1. dried non-crystalline SiO2 with strained, surface-exposed Si and an areal density of 1.4 free OH per nm², band of the Si-O stretch of OH bonded to Si (mixed with the motion of the slab's own bonds; one mode per cell) at the reacting site before the step O-H* + SiMe3(NMe2) → O-SiMe3* + HNMe2, cell area 1.5 nm²: DFT-PBEsol (remark: one small patch, and a learned potential made the glass) d_avg of the bonds involved in the stretching mode 1.630 Å
2. (2×1) Si(001) with H termination everywhere else, band of the Si-Si stretch of SiH3 bonded to Si (mixed with the motion of the slab's own bonds; one mode per cell) at the reacting site after the step Si2H6(g) → SiH3* + SiH3* (at neighbouring atoms of two dimers in one row (bare Si and bare Ge)), cell area 2.4 nm²: rev-vdW-DF2 (remark: the product may have lower forms) d_avg of the bonds involved in the stretching mode 2.359 Å